Calculations on the (100) face of CoFe₄Nb₄Sb₄ (P4̄3m) with r2SCAN+rVV10 yield an E_surf of 2.15 J/m^2.

Calculations on the (201) face of V₇Mg₃Si₅O₂₀ (C2/m) with r2SCAN+U (remark: may be polar) yield an E_surf of 1.82 J/m^2.